Simulation summary

Task: estimate the r2SCAN+rVV10 result for (cyclopentadienyl)tris(dimethylamido)hafnium adsorbed on a full inhibitor layer of trichloro(propyl)silane (bound by Si(nPr)Cl3 → SiC3H7Cl* + 2 Cl*; 1.3 per nm²), less one molecule per cell, on clean (0001) surface of ruthenium (in-plane cell area 1.57 nm²) (remark: not checked against measurements; the inhibitors move aside, over an unknown barrier).
Answer: adsorption energy for molecular (undissociated) adsorption, negative if favourable -3.74 eV

Task: estimate the HSE06 on r2SCAN geometries result for a Ga atom (with a share of the trapped electrons; neighbours O at 1.84, 1.85 and 1.97 Å; nearest metal Ga at 2.46 Å; 1.34 Å from the defect) at an O vacancy (charge 0; the missing O was bonded to 1 In and 2 Ga; nearest metals Ga at 1.3 Å, Ga at 1.6 Å, In at 2.2 Å, In at 3.4 Å and Ga at 3.4 Å) in amorphous 1:4:1 indium-gallium-zinc oxide (remark: such values missed their lab check; a learned potential made the glass).
Answer: ⁷¹Ga quadrupolar coupling constant C_Q 28.8 MHz and quadrupolar asymmetry 0.52

Q: What does RPBE give for copper-site sulfur in copper dialuminide (space group I4/mcm, #140) (remark: not checked against measurements)?
A: The ΔEf relative to the most stable S site (Cu-rich limit set by E_f = 0 for a native defect) is 1.30 eV, the ΔEf relative to the most stable S site (Al-rich limit set by E_f = 0 for a native defect) is 0.40 eV and the E_f − E_f,min for S sites at mid-range chemical potentials is 0.78 eV.

Q: What does scalar-relativistic MP2 give for an isolated system of one neutral silicon atom and one neutral chlorine atom (lowest-energy state found, with respect to the isolated atoms) (remark: not checked against measurements)?
A: The interaction energy at a separation of 0.125 Å is 11900.7 eV, the interaction energy at a separation of 0.15 Å is 8697.3 eV, the interaction energy at a separation of 0.2 Å is 5033.6 eV, the interaction energy at a separation of 0.25 Å is 3163.4 eV, the interaction energy at a separation of 0.3 Å is 2139.5 eV and the interaction energy at a separation of 0.35 Å is 1545.1 eV.

Q: What does DD-PBE0 give for a substitutional fluorine impurity (F_O) in amorphous Ga₂O₃ (on a threefold-coordinated O site with Ga neighbors at 1.81, 1.87 and 1.92 Å in the pristine host) (remark: a learned potential made the glass; not checked against measurements; one site in one model)?
A: The energy of reaction of ½F₂ with the oxygen vacancy of charge 0 to give a filled site of charge +1 (Fermi level at the bottom of the conduction band, negative if energetically favourable) is -3.20 eV and the energy of reaction of ½F₂ with the oxygen vacancy of charge +2 to give a filled site of charge +1 (Fermi level at the bottom of the conduction band, negative if energetically favourable) is -5.36 eV.

Q: What does PBEsol ΔSCF on r2SCAN+rVV10 geometries give for a surface Al atom (bonded to 3 N, and to C of the adsorbate; 0.1 Å above the adsorbate-free surface's top heavy atom; one of 2 alike) beside reacted GaMe3 (split into CH3Ga (on Al and N) and 2 × CH3 (on Al)) on bare AlN(10-10) (coverage 1.08 per nm²) (remark: its lab check passed, but had no case like this; other products may be lower)?
A: The Al 2p3/2 relative binding energy (substrate line set to zero) is -0.04 eV.

Task: estimate the ωB97M-V/SMD//B3LYP-D4 with 12 explicit outer waters and a learned potential's vibrations result for the aqueous conversion of [Bi(CH3N5)(OH)(H2O)4]²⁺ (pentagonal pyramidal, singlet, ligand bound by 1 ring N, protonated at ring N) to [Bi(CH3N5)(OH)(H2O)5]²⁺ (pentagonal bipyramidal, singlet, ligand bound by 1 ring N, protonated at ring N) (balanced by liquid water; ligand, in any protonation state: 5-aminotetrazolate) (remark: not checked against measurements; unsure by about 10 kJ/mol).
Answer: ΔG° at 25 °C 24.0 kJ/mol

Task: estimate the LAK on r2SCAN geometries result for Zn-doped InAs (F-43m, 5.6×10²⁰ cm⁻³, 3.12% of In sites substituted) (periodically repeated neutral impurity, at the pure host's r2SCAN+rVV10 lattice constants, SOC not included) (remark: not checked against measurements).
Answer: zone-folding-corrected Fermi velocity ratio vF(doped)/vF(undoped band) 0.99, Bloch character of the unfolded band at the Fermi energy 98 %, relative Zn weight in the band's Fermi-surface states 1.6 % and host band weight on the substitution site before doping (at the Fermi surface) 0.8 %

Q: What does rev-vdW-DF2 give for single Rh atom on freestanding 1H-TaS₂ monolayer with an S divacancy formed by removing the top and bottom S atoms of one column (adsorption site, 46-atom periodic sheet)?
A: The work function on the side with the atom is 5.82 eV.

Q: What does PBE0-D3(BJ)//ωB97X-D3(BJ) give for the gas-phase ion-pair formation e⁻ + MoCl4(PMe3) → MoCl3(PMe3)⁺ + Cl⁻ + e⁻ (remark: not checked against measurements)?
A: The thermodynamic threshold energy at 0 K is 6.35 eV.

Q: What does transition-state theory on rev-vdW-DF2//r2SCAN+rVV10 give for the reaction OH* + aniline → NHPh* + H2O (surface group's replacement) on hydroxylated α-cristobalite SiO₂(101) with 4.9 single silanols per nm² (in-plane supercell area 1.63 nm²) (remark: not checked against measurements)?
A: The log10 of the rate in s⁻¹ per unoccupied site for gas-phase reactant at 1 Torr crossing the barrier at 100 °C is -15.0, the log10 of the rate in s⁻¹ per unoccupied site for gas-phase reactant at 1 Torr crossing the barrier at 200 °C is -11.9, the log10 of the rate in s⁻¹ per unoccupied site for gas-phase reactant at 1 Torr crossing the barrier at 300 °C is -9.9, the log10 of the rate in s⁻¹ per unoccupied site for gas-phase reactant at 1 Torr crossing the barrier at 400 °C is -8.4, the log10(k/s⁻¹) from the adsorbed state at 100 °C is -11.3 and the log10(k/s⁻¹) from the adsorbed state at 200 °C is -6.3.

Q: What does LAK + defect scattering theory give for niobium-site titanium in niobium trialuminide (space group I4/mmm, #139) (Al3Ti-type structure) (remark: not checked against measurements; only the initial slope, as a whole at.% may add far less; may not be converged with the cell's size)?
A: The orientationally averaged specific residual resistivity (dilute limit) is 108 μΩ cm per at.%.

Task: estimate the HSE06 result for silicon-site gadolinium in sinoite (disilicon dinitride oxide) (remark: not checked against measurements).
Answer: most positive stable charge 3 e and minimum stable charge state -1 e

Q: What does ωB97M-V/C-PCM//B3LYP-D4 give for the hydrolytic cleavage by liquid water of the Si–N bond in Si(OSiH₃)₃-NHSiH₃ (a molecular model of SiO_xN_y) (+3 explicit H2O, pure H2O, associative) (remark: this method missed its lab check; in ωB97M-V/SMD it lies below a neighboring minimum, so is no barrier from that side)?
A: The Gibbs free energy of TS3 (H transfer) relative to the separated reactants at 25 °C is 85.0 kJ/mol.

Task: estimate the HISS + transition-state theory with r2SCAN prefactors result for a H₂ molecule at an interstitial site in amorphous InGaZnO with an In:Ga:Zn ratio of 1:1:2 (mean across sites adjacent to voids) (remark: a learned potential made the glass; not checked against measurements).
Answer: lg of the lowest-barrier H₂ hop rate in s⁻¹ at 100 °C and charge 0 -0.5, lg of the lowest-barrier H₂ hop rate in s⁻¹ at 250 °C and charge 0 3.2 and lg of the lowest-barrier H₂ hop rate in s⁻¹ at 400 °C and charge 0 5.2

Task: estimate the ωB97M-V/SMD//B3LYP-D4 result for the aqueous cleavage of the Si-N bond of SiCl(OH)2-NHSiH3 (a cluster model of nitride with leftover Cl) by HF2⁻ (3 further explicit waters, etchant at 1 mol/L) (remark: this method missed its lab check).
Answer: ΔG of the reactant complex vs. separated reactants (25 °C) 7.1 kJ/mol and ΔG of the product complex vs. separated reactants (25 °C) -55.4 kJ/mol

Q: What does RPBE at r2SCAN's lattice give for S on O's site next to Sr on Hf's site in monoclinic HfO2 (space group P21/c) (charge +4, at a 3-fold site of O, C1 symmetry, local vibrational mode: the 3rd highest of 3, mainly a stretch of O-S) (remark: its lab check passed, but had no case like this; may lie within the host's longitudinal optical band)?
A: The ν_harm is 831 cm⁻¹.

Q: What does LAK on r2SCAN geometries give for an In atom (neighbours O at 2.09, 2.10, 2.16 and 2.16 Å; H at 1.91 Å; nearest metal In at 3.19 Å; 1.91 Å from the defect) at interstitial H (charge -1; as H on metal; nearest metals In at 1.9 Å, In at 1.9 Å, Ga at 2.5 Å, Ga at 2.6 Å and In at 3.2 Å) in amorphous In-Ga-O with In:Ga = 2:1 (remark: such values missed their lab check, which had only other elements; a learned potential made the glass; usually not the lowest form at this charge; includes a lasting rearrangement of the glass)?
A: The C_Q (e²qQ/h) of ¹¹⁵In is 260 MHz and the quadrupolar asymmetry is 0.56.

Task: estimate the r2SCAN+rVV10 result for the etch step (*N)SiF3 + COF2(g) → *N(COF) + SiF4(g) (COF2 breaking the last Si-N back bond; once the site has reacted with 2 HF) on a-Si₃N₄ with coverages of 4.3 nm⁻² for F and 4.3 nm⁻² for NH (surface Si with pre-reaction bonds to F of 1.57, 1.58 and 1.58 Å and to N of 1.67 Å, of which the 1.67 Å one breaks, lateral cell area 1.16 nm²) (remark: its edge-sharing tetrahedra may be unusually reactive; one patch of a glass that a learned potential made; one site of one small amorphous model; the surface is metastable, as it has a lower form).
Answer: highest occupied energy level of the slab relative to vacuum after the reaction step and removal of any gaseous product -6.70 eV, E_LUMO − E_vac of the slab (after the step, any gaseous product desorbed) -2.43 eV and outward dipole difference per cell, μ_final − μ_initial, between the surfaces after and before the step, with any gaseous product desorbed -0.32 e Å

Task: estimate the r²SCAN result for a Ga atom (bonded to 6 O at 1.92 to 2.23 Å) in InGaZnO₄ in the amorphous state (no defects, quench #6) (remark: such values missed their lab check; a learned potential made the glass).
Answer: ⁷¹Ga quadrupolar coupling constant C_Q 11.7 MHz and quadrupolar asymmetry 0.53

Q: What does r2SCAN with HSE06 band edges give for H on O's site in hexagonal La2O3 (space group P-3m1) (on the 1a site with 6 La + 6 O neighbours at a mean 2.94 Å, in the growth that favours it most, with chemical potentials relative to the elements of -1.09 eV for H and -6.12 eV for O) (remark: a lower state may be missing; not checked against measurements)?
A: The formation energy (charge +1, Fermi level at VBM) is -3.99 eV and the energy of defect formation with the Fermi level at the gap centre is -1.34 eV.

Task: estimate the rev-vdW-DF2 result for the band of the Si-H stretch of SiH2 bonded to Ge and Si (2 modes per cell) at the reacting site after the step Si2H6(g) → Si2H5* + H* (at two bonded surface atoms (bare Ge and bare Ge)) on Ge(110) covered with hydrogen except at the reacting site (1.4 nm² per periodic cell) (remark: the product may have lower forms).
Answer: mean harmonic wavenumber weighted by IR intensity 2091 cm⁻¹

Task: estimate the r²SCAN result for Ge on Si's site in NiSi (space group Pnma) (remark: not checked against measurements).
Answer: ΔEf relative to the most stable Ge site (Ni-rich limit set by E_f = 0 for a native defect) 0.00 eV, ΔEf relative to the most stable Ge site (Si-rich limit set by E_f = 0 for a native defect) 0.00 eV and E_f − E_f,min for Ge sites at mid-range chemical potentials 0.00 eV

Task: estimate the RPBE-D3(0) on r2SCAN+rVV10 geometries result for one molecule of CH₄ on a suspended single-layer h-BN nanosheet with a V6 pore (one hexagon removed) whose 6 edge atoms are each decorated with one H (remark: r2SCAN+rVV10 missed its lab check on the few such cases measured; partly strain, at r2SCAN+rVV10's lattice constant).
Answer: permeation transition-state energy relative to the gas phase 1.68 eV and barrier to pass through the sheet from its deepest physisorption well 1.82 eV